Computed values

r2SCAN+rVV10//rev-vdW-DF2 run on adlayer of cymene on Ru(0001), 1.59 nm² cell, cymene: p-cymene (remark: not checked against measurements; a forced packing, past saturation) finished: mean adsorption energy per adsorbate (negative if bound) (2.5 per nm²) = -1.72 eV
RPBE//rev-vdW-DF2 run on NH3* on Mo(111), surface cell area 1.2 nm² (remark: at best metastable in rev-vdW-DF2) finished: mean adsorption energy per adsorbate (negative if bound) (10.0 per nm²) = 0.00 eV
r2SCAN+rVV10//rev-vdW-DF2 run on atomic zinc overlayer on the rhodium (111) surface, surface cell area 1.01 nm² (remark: not checked against measurements; lies above a mixture of thinner and denser layers in rev-vdW-DF2; the slab's lower magnetic state isn't used) finished: mean adsorption energy per adsorbate (negative if bound) (4.0 per nm²) = -2.30 eV, mean adsorption energy per adsorbate (negative if bound) (6.0 per nm²) = -2.36 eV, mean adsorption energy per adsorbate (negative if bound) (7.9 per nm²) = -2.39 eV, mean adsorption energy per adsorbate (negative if bound) (9.9 per nm²) = -2.44 eV, mean adsorption energy per adsorbate (negative if bound) (11.9 per nm²) = -2.47 eV, mean adsorption energy per adsorbate (negative if bound) (13.9 per nm²) = -2.52 eV
rev-vdW-DF2 run on CH3 adlayer on the Si/Ti-terminated C54-TiSi2(131) surface (a < b < c), surface cell area 1.11 nm² (remark: not checked against measurements) finished: mean adsorption energy per adsorbate (negative if bound) (0.9 per nm²) = -2.33 eV, mean adsorption energy per adsorbate (negative if bound) (2.7 per nm²) = -2.31 eV, mean adsorption energy per adsorbate (negative if bound) (5.4 per nm²) = -2.28 eV, mean adsorption energy per adsorbate (negative if bound) (7.2 per nm²) = -2.17 eV, mean adsorption energy per adsorbate (negative if bound) (8.1 per nm²) = -2.10 eV, mean adsorption energy per adsorbate (negative if bound) (9.0 per nm²) = -2.01 eV